Computed values

According to RPBE, the (110) facet of HfSiO₄ [No. 216] (8.7 Å thin film) (remark: doubtful: it includes the strain energy of another functional's geometry) has a surface energy γ of 1.47 J/m².

At the DFT (r2SCAN) level, a V_{N}⁰ center (site 3 of 4) in ordered Al₀.₂₅Ga₀.₇₅N [No. 156] (32 atoms per supercell) (remark: doubtful) shows a net spin magnetic moment per cell of 0.188 μ_B and a highest spin magnetic moment among all atomic sites of 0.009 μ_B.

At the PET-OMat-S (machine-learned potential) level, ordered Mg₀.₅Cd₀.₅Te₀.₂₅Se₀.₇₅ [No. 5] shows a transverse elastic wave velocity in the polycrystal of 1.852 km/s and an elastic Debye temperature θD of 199.3 K.

According to DFT (PBEsol), the (001) facet of GeSiN₂O [No. 4] (9.6 Å thin film) has a mean distance to the closest neighbouring atom of 1.701 Å, a vertical distance between the film's topmost and bottommost nuclei of 7.933 Å and a minimum distance between any two atoms of 1.661 Å.

When ScN (Fm-3m) is measured, the formation enthalpy is -297.9 kJ/mol, or -1.544 eV/atom (NaCl type, 298 K). According to PET-OMat-S (machine-learned potential), B1 ScN has an E_form of -1.97 eV atom⁻¹.

At the DFT (PBEsol) level, the (11-20) surface of MgHgZnS3 [P3m1] (6.0 Å film) shows an electron affinity of 3.96 eV.

According to SevenNet-0 (machine-learned potential), ordered SrHf₀.₅Zr₀.₅O₃ [No. 87] has an E_form of -3.35 eV atom⁻¹.

At the DFT (PBEsol) level, a Hᵢ⁰ center in ordered W₀.₇₅Mo₀.₂₅Si₂ [No. 12] (36 atoms per supercell) shows a DOS within ~0.4 eV of EF of 0.135 states/eV per atom.

At the DFT (PBEsol) level, a Ti_{Pb}⁰ center in ordered PbHf₀.₅Ti₀.₅O₃ [No. 25] (30 atoms per supercell) (remark: doubtful) shows a highest spin magnetic moment among all atomic sites of 0.707 μ_B.

According to optB88-vdW, intermetallic In₂Al₅ [No. 166] (remark: doubtful: it includes the strain energy of another functional's geometry) has an E_form of 0.13 eV atom⁻¹.

At the PBE+D3(BJ) level, BiSb₃Se₃Te₃ [No. 8] shows a mean atomic volume of 29.7 A^3/atom.

At the DFT (PBE) level, the (100) facet of ordered Mg₀.₂Cd₀.₆Hg₀.₂Te [No. 44] (7.0 Å thin film) shows a valence band maximum below the vacuum level of 5.20 eV.